{"formula": "Ge-centred dangling bond with Si₂Ge back-bonds near the SiO2/Si0.5Ge0.5(001) interface with Si0.5Ge0.5 at its own relaxed lattice constant", "case": "0.5 Å into the Si0.5Ge0.5 from interface 2, total charge 0, reaction: Ge• + HF → Ge-F + H", "xc": "HISS", "remark": "one path at one site in one model; the released atom ends up bonded, not free; not checked against measurements", "ΔE_IS vs. DB⁰ + HF(g) [eV]": 0.00, "TS energy referenced to the separated reactants, neutral dangling bond and gas-phase HF [eV]": 1.32, "energy of the reaction-path end point relative to the neutral dangling bond and HF at infinite separation [eV]": -0.01}